First-principles data

Bi substituting for Ni (site 1 of 2) in Ni3V2O8 (Cmce) (1 in 6) was studied in PBEsol+DMFT, where its largest screened d-shell local moment in the paramagnetic phase equals 1.862 μB and its largest equal-time local magnetic moment of any d shell equals 1.904 μB.

The (101) face of MnSrSb₂ (No. 129) (film 12.2 angstroms in thickness) was studied in PBEsol+DMFT (remark: not the ground state), where its largest screened d-shell local moment in the paramagnetic phase equals 3.379 μB and its largest equal-time local magnetic moment of any d shell equals 3.546 μB.

Within PBEsol+DMFT, Ga₃Mn (No. 136) is found to have a largest screened d-shell local moment in the paramagnetic phase of 0.800 μB and a largest equal-time local magnetic moment of any d shell of 2.047 μB.

The (101) face of tetragonal molybdenum(IV) oxide (film 5.2 angstroms in thickness) was studied in PBEsol+DMFT, where its largest screened d-shell local moment in the paramagnetic phase equals 0.080 μB, its largest equal-time local magnetic moment of any d shell equals 1.597 μB and its ratio of the quasiparticle effective mass to the band mass equals 1.159.

FeSi (Pm-3m) was studied in PBEsol+DMFT, where its largest screened d-shell local moment in the paramagnetic phase equals 0.128 μB and its largest equal-time local magnetic moment of any d shell equals 1.553 μB.

Within PBEsol+DMFT, a substitutional Hf impurity at the Zr site in CrTi₃Zr₂N₆ (No. 2) (1 of 4 replaced) is found to have a largest screened d-shell local moment in the paramagnetic phase of 2.062 μB and a largest equal-time local magnetic moment of any d shell of 2.547 μB.

A neutral Ti vacancy defect (next to 4 Al, 6 Cu and 4 Ti) in Al₂Cu₃CoTi₂ (No. 6) (supercell size: 32 atoms) was studied in PBEsol+DMFT, where its largest screened d-shell local moment in the paramagnetic phase equals 0.319 μB and its largest equal-time local magnetic moment of any d shell equals 1.695 μB.

CsCl-type cobalt monosilicide was studied in PBEsol+DMFT, where its largest screened d-shell local moment in the paramagnetic phase equals 0.254 μB and its largest equal-time local magnetic moment of any d shell equals 1.314 μB.